barium digermanate (Cmce, orthorhombic) by HSE -> theoretical band-gap energy 3.91 eV
dimer-phase caesium antimony iodide by r²SCAN -> theoretical band-gap energy 1.97 eV [experiment: Cs3Sb2I9 (layered perovskite, P-3m1): band gap = 2.05 eV]
chalcopyrite cadmium germanium diarsenide by HSE -> theoretical band-gap energy 0.52 eV [experiment: band gap = 0.53 eV (chalcopyrite, 298 K)]
Ca<sub>3</sub>Cd (Pnma, orthorhombic), spin-unpolarized by r²SCAN -> theoretical band-gap energy 0.00 eV
Sb<sub>6</sub>O<sub>13</sub> (Cm, monoclinic) by HSE -> theoretical band-gap energy 2.92 eV
defect chalcopyrite mercury gallium sulfide by HSE -> theoretical band-gap energy 2.70 eV [experiment: band gap = 2.84 eV (defect chalcopyrite, 298 K)]
MgTe2O5 (Pbcn) by r²SCAN+rVV10 -> theoretical band-gap energy 2.69 eV
Hg2Cd2ZnTe5 (C2) by HSE -> theoretical band-gap energy 1.00 eV